First-principles data

r2SCAN+rVV10 with HSE06 band edges gives MgCu2(100)/ZnAs2(100) (remark: this method failed a lab check: a barrier's change between two metals on one substrate) an electron barrier of 0.44 eV and a hole barrier of 0.44 eV.

r2SCAN with HSE06 band edges gives a LaOs2/CdS(0001) Schottky contact (remark: this method failed its lab check) an electron barrier of -0.45 eV and a hole barrier of 2.62 eV.

r2SCAN+rVV10 with HSE06 band edges predicts that Au(111) on MgAl2O4(001) (spinel structure) has an electron barrier of 3.93 eV.

r2SCAN+rVV10 with HSE06 band edges gives TiN(001) on SrF2(110) (fluorite structure) an electron barrier of 2.10 eV.

r2SCAN with HSE06 band edges gives NiSb on AlGaN2(10-10) (remark: this method failed its lab check) an electron barrier of 2.23 eV and a hole barrier of 1.95 eV.

r2SCAN with hybrid band edges predicts that amorphous Ga0.9La0.1O1.5 on GaN (remark: a learned potential made the glass; this method failed a lab check: barrier for electrons) has an electron barrier of 0.605 eV.

r2SCAN+rVV10 with HSE06 band edges gives the 1L MoSe2/Cu(111) interface (remark: this method failed a lab check: a barrier's change between two contacts, against spectra) an electron barrier of 0.588 eV and a hole barrier of 1.217 eV.

r2SCAN with HSE06 band edges predicts that a LuSi/AlN(0001) Schottky contact (remark: this method failed its lab check) has an electron barrier of 2.04 eV and a hole barrier of 3.57 eV.